First-principles data

oxygen interstitial (O_i) in low-density amorphous InGaZnO4, density 5.53 g/cc, averaged over sites, E_F = CBM, ½O2 reference / HSE06 (relaxed in HSE06) (remark: a learned potential made the glass; not checked against measurements, and a related check on crystals missed) / defect formation energy, q = 0: 0.96 eV / defect formation energy, q = -1: 0.13 eV / defect formation energy, q = -2: -1.25 eV
hydroxyl-covered α-Al2O3(0001) surface bearing 15.3 bridging OH groups nm⁻², reaction O-H* + MoF6 → O-MoF5* + HF (first ligand exchange), 1.37 nm² surface cell / r2SCAN+rVV10 / zero-point correction to the activation barrier (from an intermediate): -0.03 eV / zero-point vibrational contribution to the energy of the activated complex, relative to the separated reactants: -0.10 eV / zero-point energy correction to the adsorption energy before reaction: -0.01 eV / zero-point energy correction to the reaction energy from the separated reactants to the separated products: -0.10 eV
Al(CH3CH(CH2)CH3)2Cp adsorbed on Al/Co-terminated CoAl(110) / r2SCAN+rVV10//rev-vdW-DF2 (remark: the same calculation in rev-vdW-DF2 missed its lab check on binding energies; the slab's lower magnetic state isn't used) / harmonic free energy of adsorption at 10 Pa and 200 °C: -1.95 eV / harmonic free energy of adsorption at 10 Pa and 300 °C: -1.60 eV / harmonic free energy of adsorption at 10 Pa and 400 °C: -1.26 eV
substitutional Si at a lattice site 2.2 Å below the stepped Rh(211) surface / BEEF-vdW on rescaled rev-vdW-DF2 geometries (remark: the same calculation in rev-vdW-DF2 missed its lab check on pure metals) / substitution energy of Si for Rh relative to bulk Si and bulk Rh: -1.58 eV / E_seg (vs. equivalent site 4.5 Å deep, negative when this site is preferred): -0.43 eV
amorphous Si3N4 with 4.3 NH2 and 4.3 NH per nm², bis(ethylbenzene)molybdenum adsorbed on a full inhibitor layer of acetic acid (bound by AcOH + NH2* → C2H3O2* + NH3; 4.3 per nm²), less one molecule per cell,, 1.16 nm² cell / transition-state theory on ωB97M-V//r2SCAN+rVV10 (remark: not checked against measurements; one patch of a glass that a learned potential made; the slab has a lower form; with estimated vibrations) / k_B T² d ln k_des/dT for molecular desorption at 250 °C: 1.17 eV / log10 k_des (k_des in s⁻¹) for desorption of the intact molecule at 150 °C: 4.5 / log10 k_des (k_des in s⁻¹) for desorption of the intact molecule at 250 °C: 7.2 / log10 k_des (k_des in s⁻¹) for desorption of the intact molecule at 350 °C: 9.0
homogeneous gas reaction in which WF6 and AlH3 swap ligands to yield WHF5 and AlH2F / ωB97M-V//ωB97X-D3(BJ) (remark: not checked against measurements) / enthalpy change at 298 K from the separated reactants to the singlet activated complex of step 1 of 2: 2.8 kJ/mol
dissociation of an isolated WF5Cl molecule into WF4Cl and F⁻ upon capture of a free electron / r2SCAN-D4//ωB97X-D3(BJ) (remark: not checked against measurements) / thermodynamic threshold (T = 0 K): 1.76 eV
a free-standing (111) film of 5 cation layers cut from cubic P-43m HfO2, at -1.5% biaxial strain, bare, held to its symmetry / r2SCAN+rVV10 (remark: this method missed its lab check; keeps its phase only while its symmetry is held) / interlayer relaxation between cation layers 1 and 2 relative to the bulk (numbered from the positive polar surface): -2.0 % / interlayer relaxation between cation layers 2 and 3 relative to the bulk (numbered from the positive polar surface): -0.2 % / interlayer relaxation between cation layers 3 and 4 relative to the bulk (numbered from the positive polar surface): -0.2 % / interlayer relaxation between cation layers 4 and 5 relative to the bulk (numbered from the positive polar surface): -2.1 %
[Ge(C6H4O7)(OH)2(H2O)]2- (solvent: water), octahedral, singlet, ligand bound by 1 alcohol O and 2 carboxyl O; ligand, in any protonation state: citrate / B3LYP-D4/C-PCM with no outer waters / maximum harmonic frequency ω_max: 3803 cm-1
gallium(III) arsenide, B at the Ga position neighboring a H interstitial (B(Ga)–H(i)), ground-state structure at each charge state q / DD-r2SCAN / (−/0) thermodynamic transition level above the valence band edge: 0.57 eV / pressure dependence of the (0/-1) level above E_V, d(E_T − E_V)/dP: -35 meV/GPa / pressure dependence of the (0/-1) level depth below E_C, d(E_C − E_T)/dP: 148 meV/GPa
Hf(NMe2)4 adsorbed on bare TiN(111), ending in Ti, molecular adsorption, coverage 0.68 nm⁻² / vdW-DF2 (remark: the same calculation in r2SCAN+rVV10 missed its lab check; at best metastable, as a reacted form is lower in r2SCAN+rVV10) / adsorption energy E_ads (negative = exothermic): -1.98 eV
the gas-phase dissociation GeCl2(NMe2)2⁺ → GeCl2(NMe2)⁺ + NMe2 / ωB97M-V//ωB97X-D3(BJ) (remark: not checked against measurements) / dissociation energy at 0 K: 2.33 eV
amorphous indium gallium zinc oxide with an atomic ratio of In:Ga:Zn = 4:1:1, Zn atom (neighbours O at 1.96, 2.04 and 2.04 Å; H at 1.75 Å; nearest metal In at 3.01 Å; 1.75 Å from the defect) at an O vacancy holding two H (charge 0; as two H on metals; the missing O was bonded to 2 In, 1 Ga and 1 Zn; nearest metals Ga at 2.0 Å, In at 2.4 Å, Zn at 2.4 Å, In at 2.5 Å and In at 3.2 Å) / r2SCAN ΔSCF (remark: not checked against measurements; a learned potential made the glass) / zinc 2p core-level binding energy minus its mean value in the film without defects: 0.37 eV
process MoBr2(CO)3(g) + e⁻ → MoBr(CO)3(g) + Br⁺(g) + 2e⁻ / B2GP-PLYP-D3(BJ)//ωB97X-D3(BJ) (remark: not checked against measurements; a ground state's spin is unsure) / thermodynamic threshold (T = 0 K): 14.30 eV
bare Ru(0001), dicarbonyl(cyclopentadienyl)(ethyl)ruthenium adsorbed, 1.01 nm² cell, gas at 10 Pa / transition-state theory on rev-vdW-DF2//r2SCAN+rVV10 (remark: this method missed its lab check on desorption) / log10 of the equilibrium fractional coverage of the molecular (non-dissociated) precursor state at 250 °C, ignoring its reactions: 0.0
surface step SiH4* + Cl* ⟶ SiH3* + HCl* on NbSi2(10-12) terminated by Si / RPBE//rev-vdW-DF2 (remark: not checked against measurements) / reaction energy E_rxn, non-interacting separate adsorbates: 0.85 eV